compound  space group  theory  crystallographic density D<sub>x</sub> [g/cm^3]  energy relative to the most stable decomposition products [meV per atom]  cohesion energy [eV per atom]  DOS at E<sub>F</sub> [per eV per atom]
tetragonal Nb<sub>2</sub>VO<sub>3</sub>  P4/mmm  DFT-r2SCAN  6.64  39  6.54  0.41